First-principles data

compound; case; method; remark; result
splitting of the Si–Si bond of the SiGe model cluster SiF3-Si(SiH3)2GeH3 in water with HF2⁻ as the etching species; plus 3 explicit H2O, etchant conc. 1 M, proceeding associatively; ωB97M-V/SMD//B3LYP-D4; "this method missed its lab check; no saddle was found, so a constrained structure stands in for it"; free energy of the Si–F bond-forming transition state TS1 relative to the isolated reactants at 25 °C 21.7 kJ/mol
aqueous cleavage of the Ge-O bond of GeH(GeH3)2-OH (a cluster model of germanium) by water; associative pathway in pure water, 3 extra explicit H2O; ωB97M-V/C-PCM//B3LYP-D4; "this method missed its lab check; in ωB97M-V/SMD it lies below a neighboring minimum, so is no barrier from that side"; "Gibbs energy change at 25 °C on going from the separated reactants to transition state 1 (Ge-O formation accompanied by 2 H transfers) 103.0 kJ/mol; relative Gibbs energy of TS2 at 25 °C (Ge-O cleavage and 2 H transfers, separated reactants set to zero) 103.4 kJ/mol"
hydrolysis of the Ge–O bond of Ge(OH)3-OSiH3 (a cluster model of SiGe oxide) in aqueous solution; associative pathway in pure water, 2 extra explicit H2O; r2SCAN-D4/SMD//B3LYP-D4; "this method missed its lab check; in ωB97M-V/SMD it lies below a neighboring minimum, so is no barrier from that side"; "free energy of the Ge–O bond-forming transition state TS1 relative to the isolated reactants at 25 °C 21.5 kJ/mol; ΔG‡ of TS2 (2 H transfers) measured from the separated reactants at 25 °C 37.4 kJ/mol; ΔG(TS4) vs. separated reactants (Ge–O cleavage, 25 °C) 38.0 kJ/mol"
reaction in which HBr cleaves the Ti–N bond of Ti(OH)3-NHTi(OH)3, a model fragment of an oxidised titanium nitride surface, in an aqueous medium; reactants plus 3 explicit H2O, preformed etchant complex conc. 1 M, incoming group attaches to the metal first; PBE0-D3(BJ)/SMD//B3LYP-D4; "this method missed its lab check; includes the metal's uptake of water; the metal may hold too few waters; forms with a further bridge, which can be much lower, were left out"; "free energy of the Ti–Br bond-forming transition state TS1 relative to the isolated reactants at 25 °C -33.6 kJ/mol; G_rel of the intermediate after coordination of a new non-water ligand to the metal and before bond cleavage (25 °C, reference: separated reactants) -34.1 kJ/mol; relative Gibbs energy of the post-reaction complex (25 °C, separated reactants as zero) -90.9 kJ/mol"
Si-H cleavage reaction between the F⁻ anion and silicon in aqueous media (cluster model: SiH(SiH3)F-H); plus 3 explicit H2O, etchant conc. 1 M, proceeding associatively; PBE0-D3(BJ)/SMD//B3LYP-D4; "this method missed its lab check; no saddle was found, so a constrained structure stands in for it"; free energy of the Si–F bond-forming transition state TS1 relative to the isolated reactants at 25 °C 31.9 kJ/mol
Si-C bond rupture in the SiF3-CH2OH model cluster by HF2⁻(aq), representing a pristine or plasma-processed low-k film; plus 3 explicit H2O, etchant conc. 1 M, proceeding associatively; DLPNO-CCSD(T)/CBS//B3LYP-D4 plus ωB97M-V/SMD solvation; "this method missed its lab check; no saddle was found, so a constrained structure stands in for it; in ωB97M-V/SMD it lies below a neighboring minimum, so is no barrier from that side"; free energy of the Si–F bond-forming transition state TS1 relative to the isolated reactants at 25 °C 24.3 kJ/mol
aqueous-phase Si–N bond cleavage by H2O in the silicon nitride model cluster SiF3-N(SiH3)2; associative path, 1 extra explicit water, pure water; DLPNO-CCSD(T)/CBS//B3LYP-D4 plus ωB97M-V/SMD solvation; "this method missed its lab check; the vibrations don't confirm a saddle"; free energy of the Si–O bond-forming transition state TS1 relative to the isolated reactants at 25 °C 31.8 kJ/mol
aqueous oxidation of the Si-H bond of SiH2(NH2)-H (a cluster model of hydrogen-rich nitride or polysilazane) by peracetic acid; 1 M etchant, +3 explicit H2O, multi-step oxidation; LC-ωPBE-D3(BJ)/SMD//B3LYP-D4; "this method missed its lab check; no saddle was found, so a constrained structure stands in for it"; free energy of the Si–O bond-forming transition state TS1 relative to the isolated reactants at 25 °C 35.3 kJ/mol
Ge-Ge bond cleavage in GeH2(GeH3)-GeH3 (a cluster model of germanium) by OH⁻ in aqueous solution; +1 explicit H2O, [etchant] = 1 M, direct attack, no adduct formed; r2SCAN-D4/SMD//B3LYP-D4; "this method missed its lab check; no saddle was found, so a constrained structure stands in for it; with so few waters the separated reactants lie too high, so the etchant seems too reactive"; free energy of activation for step 1 (Ge-Ge bond rupture with Ge-O bond formation) relative to the separate reactants at 25 °C 65.9 kJ/mol
NH4⁺-assisted Si–O cleavage by aqueous HF2⁻ in the Si(OSiH3)(OH)F-OSiH3 model of SiO2; associative reaction path, 1 M etchant as a preformed complex, 3 added explicit waters; PBE0-D3(BJ)/SMD//B3LYP-D4; "this method missed its lab check; in ωB97M-V/SMD it lies below a neighboring minimum, so is no barrier from that side"; free energy of the Si–F bond-forming transition state TS1 relative to the isolated reactants at 25 °C 34.0 kJ/mol